According to PBE, CSi9 in Cm has an energy of formation of 0.11 eV/atom.
At the PBE level, hexagonal La₃Ni₈Sn₄ in P6₃mc, No. 186 shows a largest spin moment on one atom of 0.000 μB.